Compound  Space group  Theory  Remark  Energy relative to the composition-weighted average of MgCdZnO3 and MgCdCaO3 in their Cm forms [meV/atom]
monoclinic ZnCaCd2Mg2O6  Cm, monoclinic  r2SCAN  doubtful: the cell and its end members may not have kept one structure  19.70